Simulation summary

| compound | system | method | remark | HfCl4 restoring force (t = 20.04 fs) [eV/Å] | HfCl4 restoring force (t = 44.04 fs) [eV/Å] | HfCl4 restoring force (t = 74.04 fs) [eV/Å] | HfCl4 restoring force (t = 110.04 fs) [eV/Å] | HfCl4 restoring force (t = 158.04 fs) [eV/Å] | HfCl4 restoring force (t = 227.04 fs) [eV/Å] |
|---|---|---|---|---|---|---|---|---|---|
| a-HfO2 with OH at 6.7 per nm², then chlorine-substituted (Cl for OH, 6.7 per nm²) | recoil ejection of HfCl4 from the surface, kick along the outward normal to the group HfCl4 as a whole with ligands that it shared with its neighbours, which has 2 Hf-O and 4 Cl-Hf bonds to the surface and whose Hf lies 2.37 Å below the highest atom, 1.19 nm² cell at 0 K, one trajectory after a recoil of 11.8 eV | r²SCAN molecular dynamics | a learned potential made the glass | 6.39 | 6.24 | 3.50 | 2.52 | 1.65 | 0.51 |